Within MACE-MPA-0 (machine-learned potential), Hf2CGe in R3m is found to have a G_H of 77.70 GPa, a polycrystalline Young's modulus (Hill) of 200.2 GPa, a stiffness matrix element C11 of 256.5 GPa, a stiffness matrix element C12 of 116.8 GPa, a stiffness matrix element C13 of 103.5 GPa and a stiffness matrix element C33 of 260.8 GPa.